Computed values

compound; space group; method; me* [m_0]
Zn2LiGaSe4; Amm2; r²SCAN; 0.14